First-principles data

formula & symmetry & case & functional & remark & result \\
\hline
Ti$_2$AlN & P6$_3$/mmc & $\mathrm{Mn_{i}}$ & DFT (r2SCAN) & not checked against measurements & solution energy (against bulk Mn) 2.44 eV \\
wurtzite gallium mononitride & - & $\mathrm{Ca_{Ga}}$-$\mathrm{V_{Ga}}$ pair, net magnetization 2 μB (q = +2), 1 μB (q = +1) & DD-r²SCAN & the same atoms are lower as another defect; such values missed their lab check & relaxation energy (charge +2, from the geometry of charge +1) 0.71 eV; Huang Rhys factor (charge +2, from the geometry of charge +1) 19; effective phonon energy (charge +2, along the +2/+1 configuration coordinate) 32 meV; relaxation energy (charge +1, from the geometry of charge +2) 0.68 eV; Huang Rhys factor (charge +1, from the geometry of charge +2) 18; effective phonon energy (charge +1, along the +2/+1 configuration coordinate) 32 meV \\
β-Si$_3$N$_4$(0001) surface terminated with 6.0 F and 6.0 NH per nm² & - & reaction Si* + F* + CH3SH(g) → Si(SCH3)* + HF(g) at a top Si atom (originally bonded to 3 N and 1 F), cell area 1.50 nm² & HSE06-D3(BJ)//r²SCAN+rVV10 & not checked against measurements & reaction energy of the ligand's uptake 0.73 eV \\
6-atom Mg cluster on H-covered Si(100)-(2×1), each dimer atom bearing one H & - & most stable structure located, not reacted with the substrate & HSE06+D3(BJ)//r²SCAN+rVV10 & the same calculation in r2SCAN+rVV10 missed its lab check; the intact adatom is only metastable; a larger cell may hold a lower, longer shape; rests on an intact structure that is metastable against reacting with the surface & binding energy per atom against isolated adatoms (positive if bound) 0.25 eV \\
Cl/Co(0001) with 14.3 Cl atoms nm⁻² adsorbed on the originally clean surface & - & reaction Cl(g) → Cl(surface), cell area 0.63 nm² & r²SCAN+rVV10 & this method missed its lab check; a rebuilt layer, which a real surface needn't reach & mean reaction energy (from zero up to this coverage) -3.19 eV \\
reaction CN* → C* + N* on Al/Cu-terminated θ-CuAl2(101) & - & - & harmonic transition-state theory on optB88-vdW//rev-vdW-DF2 & the same calculation in rev-vdW-DF2 missed its lab check on barriers; the saddle has no imaginary mode on a rigid slab; the surface itself rearranges & log10 of the forward rate constant in s⁻¹ (200 °C) -1.5; log10 of the forward rate constant in s⁻¹ (300 °C) 0.9; log10 of the forward rate constant in s⁻¹ (400 °C) 2.6 \\
Co solute at the Σ9 (114)[1$\bar{1}$0] STGB in fcc Ir & - & 0.8 solute atoms/nm² & RPBE & the same calculation in r2SCAN missed its lab check; a lower structure may exist & segregation energy from its most stable site in bulk Ir (negative if bound) (most stable site) -0.26 eV \\
amorphous indium gallium zinc oxide with an atomic ratio of In:Ga:Zn = 1:4:1 & - & O atom (bonded to 2 In and 2 Ga; 2.80 Å from the defect) at an O vacancy (charge +2; the missing O was bonded to 1 In and 2 Ga; nearest metals In at 1.8 Å, Ga at 2.2 Å, Ga at 2.5 Å, In at 3.2 Å and Ga at 3.5 Å) & DFT (r2SCAN) & such values missed their lab check; a learned potential made the glass; includes a lasting rearrangement of the glass & quadrupole coupling C_Q of ¹⁷O 4.67 MHz; field-gradient asymmetry η 0.21 \\
tetragonal rutile tin(IV) oxide & - & $\mathrm{Zn_{Sn}}$-$\mathrm{H_{i}}$ pair, global-minimum configuration found for each charge state & HSEsol & not checked against measurements & transition level above valence band (0/-1) 0.90 eV; pressure coefficient of the transition level's height above the valence band (0/-1) -3 meV/GPa; pressure coefficient of the transition level's depth below the conduction band (0/-1) 56 meV/GPa \\
OH-covered monoclinic HfO$_2$($\bar{1}$11) (2.3 terminal OH nm⁻², 2.3 bridging OH nm⁻²) & - & band of the Hf-O stretch of OH bonded to Hf (one mode per cell) at the reacting site before the step O-H* + Si2Cl6 → O-Si(SiCl3)Cl2* + HCl (SiCl3 = trichlorosilyl), simulation cell of 1.3 nm² & DFT (PBEsol) & not checked against measurements; less sure, as it couples to atoms that were held; rough, from few k-points & infrared intensity (per cell, summed over both in-plane directions) 26 km/mol \\
single O atom inserted into amorphous Ti$_{35}$Al$_{15}$N$_{50}$ & - & in one cell, at the highest saddle of the easiest endless path, with nearby atoms Al 1.75, Al 1.81, Al 1.93, Al 2.18 Å away, without zero-point energy & PBEsol on rescaled r²SCAN geometries & not checked against measurements; the glass itself settled at a saddle, which makes this unsure; one hop may have a higher saddle; for H in metallic glasses such barriers are mostly above the measured ones; a learned potential made the glass & activation energy of permeation (per atom, from triplet O2 gas) -2.07 eV; activation energy of diffusion 3.10 eV \\
amorphous indium gallium zinc oxide with an atomic ratio of In:Ga:Zn = 3:1:1 & - & O atom (bonded to 2 In and 1 Ga; 3.18 Å from the defect) at an O vacancy (charge +2; the missing O was bonded to 4 In; nearest metals In at 2.2 Å, In at 2.6 Å, In at 2.7 Å, In at 3.1 Å and In at 3.6 Å) & DFT (r2SCAN) & not checked against measurements; a learned potential made the glass; without the cell's charged background, about 0.2 eV higher per unit of positive charge; with the core hole its sign may differ & initial-state O 1s binding-energy shift (relative to its element's mean in the defect-free film) -0.14 eV; initial-state O 1s binding-energy shift (relative to the same atom without the defect) -0.17 eV \\
SiHI$_2$* → SiHI* + I* on Ru/Si-terminated RuSi(110) (CsCl-type) with 14.4 Si per nm² already adsorbed & - & A = 0.97 nm² & harmonic transition-state theory on optB88-vdW//rev-vdW-DF2 & the same calculation in rev-vdW-DF2 missed its lab check on clean surfaces' barriers & log10 of the forward rate constant in s⁻¹ (200 °C) 8.4; log10 of the forward rate constant in s⁻¹ (300 °C) 9.1; log10 of the forward rate constant in s⁻¹ (400 °C) 9.7 \\
(001)-oriented polar orthorhombic ZrO$_2$ (space group Pca2_1) between short-circuited (110)-oriented tungsten electrodes & - & 8 cation planes thick, bcc W strained to fit the film, abrupt single-domain model, polarization counted from cubic fluorite, with 1/2 O removed for each outermost cation at its top interface & TASK on r²SCAN+rVV10 geometries & not checked against measurements; such voltages were far off in lab checks, mostly with the wrong sign & built-in voltage (top electron barrier minus bottom, at zero displacement field) -0.37 V \\
rhombohedral lanthanum aluminium oxide & R$\bar{3}$c & $\mathrm{Sc_{Al}}$, global-minimum configuration found for each charge state & DD-r²SCAN & rough, as the host's stress is far from linear; not checked against measurements & relaxation volume (charge 0) 12.6 Å³; slope of the formation energy with tensile biaxial strain in the (001) plane (charge 0) -281 meV/%; slope of the formation energy with tensile strain under uniaxial stress along [100] (charge 0) -66 meV/% \\
hcp Zr (11$\bar{2}$5)[1$\bar{1}$00] symmetric tilt grain boundary & - & - & DFT (r2SCAN) & not checked against measurements; r2SCAN puts another bulk phase lower; the work of separation may be too high; may not be converged; may depend on the cell's size; the boundary is a wide layer & work of separation 3.20 J/m² \\
bare, unpassivated (100) TiN & - & N atom (in C2H6N; bonded to 2 C, and to Ti of the surface) of the adsorbed product of the step ZrCp(NMe2)3 → Zr(C5H5)(NMe2)2* + NMe2*, adsorbed at a surface density of 0.86 × 10¹⁴ per cm² & r²SCAN ΔSCF on r²SCAN+rVV10 geometries & its lab check passed, but had no case like this; the program warned about the relaxation's electronic state; the product may have lower forms; the hole is probably overscreened in this small cell & core-level N 1s binding energy (from the Fermi level, calibrated to one measured line) 397.97 eV; core-level N 1s binding-energy shift (relative to the substrate's own line) 0.75 eV; final-state (screening) part of the N 1s shift (relative to the substrate's own line) 1.06 eV \\
the reaction TiCpCl3* → TiCpCl2* + Cl* on Al-terminated Al3Ti(110) precovered with 17.1 H per nm² & - & 1.4 nm² cell & harmonic transition-state theory on rev-vdW-DF2 & this method missed its lab check on clean surfaces' barriers; the layer rearranges into a higher form than its reference, and a lower one may exist; the search may have missed a lower arrangement of the layer; any barrier to entering the layer is left out; may be too fast, as any rise to the separated fragments isn't counted & log10 of the reaction probability per collision from the gas (300 °C, if the layer doesn't block it) 0.0 \\
hydroxylated α-Al$_2$O$_3$(0001) surface with 15.3 bridging OH groups per nm² & - & band of the antisymmetric C-H stretch of CH3 bonded to N (the higher in wavenumber of 2 such; 2 modes per cell) at the reacting site before the step O-H* + O-SiMe2(NMe2)* → (O)2SiMe2* + HNMe2 (earlier: SiMe2(NMe2)2 binds at O-H and loses NMe2 as HNMe2), simulation cell of 1.4 nm² & DFT (PBEsol) & such values missed their lab check in r2SCAN+rVV10 & harmonic wavenumber (intensity-weighted mean) 3031 cm-1 \\
boron nitride & F$\bar{4}$3m & $\mathrm{Mg_{B}}$-$\mathrm{Si_{B}}$ pair, charge +1, spin 1/2, about Cs symmetry, nucleus: Si with 4 N at 1.65 to 1.69 Å, part of the defect, 4.29 Å from the atom with the most spin & hybrid DFT (HSE06) & - & net spin on the atom (in its Voronoi cell) 0.001 electrons; net p spin on the atom (in its PAW sphere) 0.001 electrons; net d spin on the atom (in its PAW sphere) 0.001 electrons \\
gaseous WF5(NiPr2)⁻ & - & doublet, anion of: (diisopropylamido)pentafluorotungsten & ωB97X-D3(BJ) & - & shortest W-F distance (center to ligand) 1.898 Å; longest W-F distance (center to ligand) 1.960 Å; W-N distance 1.967 Å; smallest F-W-F angle 86 degrees; largest F-W-F angle 176 degrees; smallest F-W-N angle 91 degrees \\
splitting of Si(OH)$_3$-OGe(OH)$_3$ (model cluster for the oxide of SiGe) at its Si–O bond by H$_3$PO$_4$ together with H$_3$O⁺ in aqueous medium & - & 3 explicit H2O added, c(etchant) = 1 mol/L, etchant parts already associated, a second alternative to the lowest path, associative & ωB97M-V/C-PCM//B3LYP-D4 & this method missed its lab check & Gibbs energy barrier at 25 °C (largest rise from the reactants or any minimum reached first) 77.1 kJ/mol \\
non-crystalline Ga-Zn oxide of metal composition Ga:Zn = 5:1 & - & Ga atom (bonded to 4 O at 1.82 to 1.86 Å), quenched, defect-free, sample ID 8 & DFT (r2SCAN) & such values missed their lab check; a learned potential made the glass; the sign means little, as η is near 1 & quadrupole coupling C_Q of ⁷¹Ga -15.5 MHz; field-gradient asymmetry η 0.99 \\
wurtzite AlN & P63mc & Y on Al's site next to interstitial H, charge +1, Cs symmetry & HSE06 at r²SCAN's lattice & - & bond length H-N (at the defect) 1.022 Å; distance H···N (to the nearest acceptor that the defect's H faces) 2.108 Å \\